Calculated properties

[r2SCAN, for the best-conducting or the mean polarisation] BaSrTl₆ (P4/mmm): energy of the lowest plasmon for the best-conducting or the mean polarisation = 9.75 eV
[DFT-r2SCAN] Na₃O₄Ta (C2/m) (remark: without LO-TO splitting): highest zone-center phonon = 802 cm-1